Compound & Space group & Method & Remark & ΔE relative to the rutile structure [meV per atom] \\
\hline
MgF2 & Pbcn & r2SCAN+D4 & doubtful: it includes the strain energy of another functional's geometry & 6.99 \\